r2SCAN+rVV10 gives PdAl31Bi16Sb16 [C2] a size of the spin polarisation at Fermi level of 0.00 % and a lead of parallel spins over the best other order of -5 meV per magnetic atom.